DFT results

Calculations on Zr8As3P (I4mm) with GGA-PBEsol yield a density of states within about 0.4 eV of the Fermi energy of 0.593 states/eV per atom, a Hill-averaged shear modulus G$_{H}$ of 57.42 GPa, an E$_{VRH}$ of 151.2 GPa, a highest zone-center phonon frequency of the computed cell of 313.1 cm-1, a formation energy referenced to the P4/nmm phases of Zr$_{2}$As and Zr$_{2}$P of 3.742 meV/atom and a Poisson's ratio (Voigt–Reuss–Hill average) of 0.317.
Calculations on Ba$_{2}$SrZn (Cmm2) with GGA-PBEsol (remark: doubtful: it relaxed to a cell whose proportions differ from the given one's by over 8%) yield a density of states within about 0.4 eV of the Fermi energy of 1.177 states/eV per atom.
Calculations on SiTiZn$_{2}$ (C2/m) with r2SCAN meta-GGA yield a density of states within about 0.4 eV of the Fermi energy of 0.312 states/eV per atom.
Calculations on Al$_{4}$CoIrTi$_{4}$ (P$\bar{1}$) with PBEsol+SOC yield a density of states within about 0.4 eV of the Fermi energy of 0.846 states/eV per atom, a highest spin magnetic moment among all atomic sites of 0.541 Bohr magnetons and a maximum magnitude of the site-projected orbital moment of 0.028 Bohr magnetons.
With WC, we obtain for Pd2PtIn3 (P-3m1) a density of states within about 0.4 eV of the Fermi energy of 0.366 states/eV per atom and a highest zone-center phonon frequency of the computed cell of 152.2 cm-1.
With AM05+U+SOC, we obtain for CaEuPdPtGe6 (Amm2) a density of states within about 0.4 eV of the Fermi energy of 0.327 states/eV per atom, a highest spin magnetic moment among all atomic sites of 6.705 Bohr magnetons and a maximum magnitude of the site-projected orbital moment of 0.038 Bohr magnetons.
Calculations on As$_{4}$Si$_{3}$ (Fd$\bar{3}$m) with LAK yield a density of states within about 0.4 eV of the Fermi energy of 0.364 states/eV per atom.
With TM, we obtain for Zr3Sc3Ru2Pd4 (I4/mmm) a density of states within about 0.4 eV of the Fermi energy of 0.687 states/eV per atom.
With HSE06 hybrid DFT, we obtain for Hg$_{5}$MnSe$_{2}$Te$_{4}$ (P3m1) (remark: not the ground state) a density of states within about 0.4 eV of the Fermi energy of 0.051 states/eV per atom, a spin polarization near the Fermi level of 32.55 % and a highest spin magnetic moment among all atomic sites of 4.640 Bohr magnetons.
Calculations on Sn3GeTe4 (P3m1) with vdW-DF3-opt2 yield a density of states within about 0.4 eV of the Fermi energy of 0.155 states/eV per atom and a formation energy referenced to the P3m1 phases of GeTe and SnTe of 5.145 meV/atom.
With r2SCAN meta-GGA, we obtain for La$_{2}$Ni$_{2}$Zn (C2/m) a density of states within about 0.4 eV of the Fermi energy of 0.754 states/eV per atom.
Calculations on ZrAgZn (P-6m2) with r2SCAN meta-GGA yield a density of states within about 0.4 eV of the Fermi energy of 0.524 states/eV per atom.